First-principles data

1. Ga2Cu2ScCa [P-3m1]: SevenNet-0 (machine-learned potential) (remark: without LO-TO splitting) highest-frequency Γ mode without LO–TO splitting 197 cm⁻¹
2. InCuAg2 [Pmm2]: r²SCAN (remark: doubtful: it relaxed to a cell whose proportions differ from the given one's by over 8%) D(E) averaged from about 0.2 eV below to about 0.2 eV above EF 0.266 states/eV per atom, mean magnitude of the group velocity on the Fermi surface 11.74 10⁵ m/s, isotropically averaged Drude plasma energy 8.482 eV, direction-averaged resistivity scaling figure of merit (ρ0λ) 9.310 10⁻¹⁶ Ω m²
3. Zr3HfO2 [C2/m]: PBEsol incompressibility 172 GPa
4. orthorhombic lead dibromide, under 4 GPa: PET-OMAD-S (machine-learned potential) incompressibility 48 GPa
5. Zr2MgN [C2/m]: r²SCAN (remark: doubtful) D(E) averaged from about 0.4 eV below to about 0.4 eV above EF 0.555 states/eV per atom
6. GaMo2 [I4/mmm]: TPSS V/N 15.3 Å3/atom
7. AlScN2 [P-4m2], ε_biax = +2% in the (001) plane: LC-ωPBE calculated smallest valence-to-conduction band gap at the same k-point 9.389 eV
8. orthorhombic PtSi [Pnma], -1% uniaxial strain along [001]: MACE-MPA-0 (machine-learned potential) (remark: without LO-TO splitting) highest-frequency Γ mode without LO–TO splitting 376 cm⁻¹